With r2SCAN, we obtain for Sr3LaPt8 (space group R3m) an intensity reflection coefficient at 450 nm of 46 %, an intensity reflection coefficient at 550 nm of 61 %, an intensity reflection coefficient at 633 nm of 61 % and an intensity reflection coefficient at 650 nm of 62 %.
Calculations on MgTiIrIn (space group P4mm) with r2SCAN yield an intensity reflection coefficient at 450 nm of 54 %, an intensity reflection coefficient at 550 nm of 53 %, an intensity reflection coefficient at 633 nm of 54 % and an intensity reflection coefficient at 650 nm of 56 %.